1. Sr₃Cu₄Tc₂O₉ (#67): r2SCAN+U density 5.26 g/cm³, energy above competing phases 167 meV/atom, states at Fermi level 0.15 per eV per atom
2. GaPO₄ (#63): r²SCAN density 4.14 g/cm³, energy above competing phases 84 meV/atom, cohesive energy 5.16 eV/atom [expt.: GaPO4 (trigonal (quartz form), P3121): density = 3.54 g/cm³ (X-ray density)]
3. WP2Se7 (P-1): r2SCAN+rVV10 density 5.30 g/cm³, energy above competing phases 55 meV/atom, cohesive energy 3.61 eV/atom
4. CrRe₂O₂F₇ (#15): r2SCAN+U density 6.31 g/cm³, energy above competing phases 69 meV/atom
5. MgMnFe₄O₈ (#160): r2SCAN+U density 4.68 g/cm³
6. YGaO₂ (#156): r²SCAN density 5.53 g/cm³, energy above competing phases 87 meV/atom, states at Fermi level 0.06 per eV per atom
7. Zn₂Sb₂S₅ (#6): r2SCAN+rVV10 density 4.26 g/cm³, energy above competing phases 33 meV/atom, cohesive energy 3.28 eV/atom
8. Fr₅BiH₂ (#72): r2SCAN+rVV10 density 6.26 g/cm³, energy above competing phases 16 meV/atom
9. Mg₃Bi (#139), nonmagnetic calculation: r2SCAN+rVV10 density 4.90 g/cm³, cohesive energy 2.09 eV/atom, states at Fermi level 0.357 per eV per atom
10. ordered AuCd₀.₅Zn₀.₅ (#225): r2SCAN+rVV10 density 13.96 g/cm³, energy above competing phases 51 meV/atom, cohesive energy 2.83 eV/atom, states at Fermi level 0.23 per eV per atom
11. SrMnWO₆ (#11): r2SCAN+U density 5.29 g/cm³, energy above competing phases 132 meV/atom
12. NiFe₂O₄ (#24): r2SCAN+U density 5.29 g/cm³, energy above competing phases 22 meV/atom [expt.: NiFe2O4 (spinel, Fd-3m): density = 5.38 g/cm³ (X-ray density)]
13. Ba2WPN5 (P21/c): r²SCAN density 5.89 g/cm³, energy above competing phases 67 meV/atom, cohesive energy 5.32 eV/atom
14. AgGaO₂ (#122): r2SCAN+rVV10 density 6.52 g/cm³, cohesive energy 4.34 eV/atom
15. Li₂₅PdTe₁₃ (#47): r²SCAN density 3.61 g/cm³, energy above competing phases 35 meV/atom, cohesive energy 3.00 eV/atom
16. PbSi₆ (#63): r²SCAN density 4.56 g/cm³, energy above competing phases 251 meV/atom, cohesive energy 4.15 eV/atom, states at Fermi level 0.42 per eV per atom